At the r2SCAN meta-GGA level, monoclinic GdP5 (space group P21/m, No. 11) shows a bulk modulus B of 67 GPa.
At the r2SCAN meta-GGA level, tetragonal VSb2 (space group I4/mcm, No. 140) shows a bulk modulus B of 71 GPa.